First-principles data

PBEsol predicts that a neutral V_In center (site 1 of 4) in orthorhombic IrIn5 in #51 (24-atom cell) has an electronic density of states near the Fermi level (within about 0.4 eV) of 0.442 states/eV per atom.
HSE06 predicts that a neutral Al-on-W antisite in W2Al5 in P4/mbm (42-atom cell, W-rich) (remark: doubtful: it includes the strain energy of another functional's geometry) has an energy of formation of 0.11 eV.